rhombohedral Cd6 Mg1 Se3 Te4 (R3m) | SevenNet-l3i5+D3(BJ) (machine-learned potential) | frequency of the lowest Γ-point optical mode (negative values denote imaginary frequencies) 15.08 cm⁻¹
LiIrSe2 (P-3m1) | DFT (LDA) | frequency of the lowest Γ-point optical mode (negative values denote imaginary frequencies) 189.0 cm⁻¹